First-principles data

rock-salt tantalum carbide / DFT (PBEsol) / lattice constant a: 4.443 Å / density: 14.61 g/cm³ / mean distance to the nearest neighbour: 2.222 Å / shortest distance from C to its first shell of neighbours: 2.222 Å / longest distance from C to its first shell of neighbours: 2.222 Å; vs experiment: a = 4.446 Å (NaCl type (B1)), density = 14.48 g/cm³ (theoretical density)